1. 1T-PtSe2 (P-3m1), Nb substituting for Pt, under +2.4% of biaxial strain in the (0001) plane, 1 in 9: PBE near-Fermi-level density of states (DOS, window half-width ≈ 0.4 eV) 0.331 states/eV per atom
2. TiN (P6$_3$/mmc), (10$\bar{1}$0) face, slab thickness = 10.1 Å: PBE (remark: doubtful: it includes the strain energy of another functional's geometry) surface formation energy 2.18 J m⁻²
3. Ti$_2$VFe$_3$ (P$\bar{3}$m1): LDA total magnetic moment per atom 0.09 μ_B/atom
4. Zn3Sb2P4 (P-43m): SevenNet-0 (machine-learned potential) cell volume per atom 23.2 Å^3/atom
5. Li$_2$MnFeAs$_2$O$_8$ (Pmc2$_1$): HSE06 (remark: not the ground state) calculated energy band gap 2.44 eV
6. Mo$_2$SSe$_2$Te (P3m1), As-for-Se substitution (As$_{Se}$) (site 1 of 2), dopant: As, 12.5%: PBE+D3(BJ) lattice constant a 3.293 Å, unit cell dimension c 12.66 Å, average nearest-neighbor distance at the 3-coordinate dopant site 2.516 Å, volume change per atom -0.995 %
7. HgZn$_4$Se$_3$Te$_2$ (R3m): PBEsol lattice constant a 4.158 Å, unit cell dimension c 51.46 Å, ρ 6.171 g/cc, average nearest-neighbor distance 2.509 Å, closest atom–atom distance 2.431 Å
8. InAlO$_3$ (P6$_3$/mmc), (10$\bar{1}$0) face, slab thickness = 5.6 Å: PBEsol ionization potential (IP) 6.07 eV
9. Bi$_2$Sb$_2$Se$_3$Te$_3$ (C2/m): PBE+D3 (remark: without LO-TO splitting) top zone-centre optical mode 175 1/cm
10. SiGe (R$\bar{3}$m), (10$\bar{1}$0) face, H-terminated 4.6 Å slab: PBE calculated minimum vertical band gap 1.991 eV
11. SiGeO$_4$ (P6$_3$mc): PBE ρ 2.368 g/cc, average nearest-neighbor distance 1.636 Å, lattice constant a 5.467 Å, unit cell dimension c 8.924 Å, mean nearest-neighbour (NN) distance of silicon for a coordination number of 4 1.617 Å, mean nearest-neighbour (NN) distance of germanium for a coordination number of 4 1.730 Å
12. TiHfCN (R3m), Zr-for-Hf substitution (Zr$_{Hf}$) (next to 6 N), dopant: Zr, 25%: LDA near-Fermi-level density of states (DOS, window half-width ≈ 0.4 eV) 0.281 states/eV per atom